formula	space group	case	functional	remark	result
CoMoNi₂	I4/mmm, tetragonal	neutral Hᵢ, 36-atom supercell, referenced to the pure elements	DFT (PBEsol)	-	formation energy E_f -0.1 eV
Co₂GdSi₂	I4/mmm, tetragonal	neutral V_Si, 40-atom host supercell	r2SCAN meta-GGA	-	DOS near E_F (about ±0.4 eV) 0.531 states/eV per atom; spin polarization near E_F 4.64 %; net spin magnetic moment per cell 0.169 Bohr magnetons; maximum atom-resolved spin moment 6.845 Bohr magnetons
(11-20) Ni₂RhTe₆ surface	P-31m, trigonal	13.4 Å slab	r2SCAN+rVV10	-	electron work function 5.0 eV
Pd4Ag5	I4/mmm	(001) surface, 6.0 Å film	DFT (PBEsol)	-	electron work function 4.8 eV
Co₈W	I4/mmm, tetragonal	-	MACE-MPA-0 (machine-learned potential)	without LO-TO splitting	highest optical phonon frequency at Γ 242 cm^-1
Cr₂InO₈Sc	P-3m1, trigonal	-	DFT (PBEsol)	-	V/N 16 Å³ per atom
RhCu2	P-3m1	Fe substituting for Rh, 1 in 9	r2SCAN+rVV10	doubtful	spin polarization near E_F -13.85 %; net spin magnetic moment per cell 4.367 Bohr magnetons
(1 1 0) CoFe₃Pt₄ surface	P4/mmm, tetragonal	9.5 Å slab	PET-OMat-S (machine-learned potential)	-	surface energy per unit area 2.2 J m⁻²
layered perovskite O₄Sr₂V	-	Cd_Sr, 1/10 substitution	r2SCAN meta-GGA	-	DOS near E_F (about ±0.4 eV) 0.254 states/eV per atom; spin polarization near E_F 93.44 %; net spin magnetic moment per cell 4.99 Bohr magnetons; maximum atom-resolved spin moment 1.032 Bohr magnetons
Hf6CN	P312	-	DFT (PBEsol)	-	B_0 157 GPa
AlS₁₈Ti₁₇	R3m, rhombohedral	-	DFT-LDA	-	DOS near E_F (about ±0.4 eV) 0.417 states/eV per atom
NaO₄Ti₂	Fd-3m, cubic	-	r2SCAN meta-GGA	-	lattice parameter a 8.643 Å
2H-barium nickelate	P6₃/mmc, hexagonal	-	PBEsol+SOC	-	calculated widest gap in the density of states around E_F 1.057 eV; calculated HOMO-LUMO energy gap ΔE_HL 1.057 eV
C₆Hf₃NbTi₂	C2/m, monoclinic	neutral V_Ti, 24-atom host supercell	DFT (PBEsol)	-	DOS near E_F (about ±0.4 eV) 0.318 states/eV per atom
Fe3PbGe2	P6/mmm	-	PET-OMat-S (machine-learned potential)	-	Hill-averaged shear modulus G_H 62.18 GPa; isotropic Young's modulus in the Voigt–Reuss–Hill (VRH) scheme 157.2 GPa; elastic stiffness coefficient c11 198.6 GPa; elastic stiffness coefficient c12 98.34 GPa; elastic stiffness coefficient c13 36.82 GPa; elastic stiffness coefficient c33 260.3 GPa
IrCoNi2Al4	I4mm	neutral Ni vacancy (14-fold site), 32-atom cell	mBEEF	-	DOS near E_F (about ±0.4 eV) 0.334 states/eV per atom; spin polarization near E_F -2.35 %; net spin magnetic moment per cell 6.418 Bohr magnetons; maximum atom-resolved spin moment 1.233 Bohr magnetons
(0 0 1) C₃Sc₂W₂ surface	C2/m, monoclinic	5.2 Å slab	r2SCAN meta-GGA	-	electron work function 4.7 eV
BiCd₂O₆Y	R3, rhombohedral	neutral V_Cd (site 1 of 2), 40-atom host supercell	mBJ	-	net spin magnetic moment per cell 2 Bohr magnetons; maximum atom-resolved spin moment 0.433 Bohr magnetons
Fe₈Ga	I4/mmm, tetragonal	-	MACE-MPA-0 (machine-learned potential)	-	Hill-averaged shear modulus G_H 82.03 GPa; isotropic Young's modulus in the Voigt–Reuss–Hill (VRH) scheme 212.8 GPa; elastic stiffness coefficient c11 238.2 GPa; elastic stiffness coefficient c12 140.1 GPa; elastic stiffness coefficient c13 145.1 GPa; elastic stiffness coefficient c33 237.0 GPa
magnesium cyanamide (MgCN₂)	R-3m, rhombohedral	(10-10) surface, 7.5 Å slab	HSE06 hybrid DFT	-	calculated minimum direct band gap 0.844 eV
Au₄I₈InK₂Tl	P222, orthorhombic	-	HSE06 hybrid DFT	-	theoretical density 5.498 g/cm³; average nearest-neighbor distance 2.828 Å; lattice parameter a 8.546 Å; lattice constant b 8.652 Å; c 8.988 Å; mean interatomic distance between thallium and its 14 nearest neighbouring atoms 4.134 Å
(10-10) InPd₂Sr surface	R-3m, rhombohedral	8.0 Å slab	r2SCAN meta-GGA	-	electron work function 3.2 eV
HfN₂Zr₃	P-3m1, trigonal	-	r2SCAN meta-GGA	-	DOS near E_F (about ±0.4 eV) 0.670 states/eV per atom
CuLaS₂	P2₁/c, monoclinic	-	HSE06 hybrid DFT	-	calculated widest gap in the density of states around E_F 2.287 eV; calculated HOMO-LUMO energy gap ΔE_HL 2.287 eV